DFT results

Task: estimate the r²SCAN+rVV10 result for the (210) thallium fluoride surface in Fm-3m (remark: perhaps lowered by a distortion).
Answer: surface energy γ 0.16 J/m2

Task: estimate the r2SCAN result for Ni5Ge3 in Cm.
Answer: volume 12.3 Å³/atom

Q: What does PBEsol give for Nb2SiS in P-6m2?
A: The bulk modulus is 185 GPa.

Task: estimate the PBEsol result for Os2ZrHf in Fm-3m.
Answer: electrical resistivity of a square nanowire 8 nm wide at 300 K (with SOC) 29.6 μΩ·cm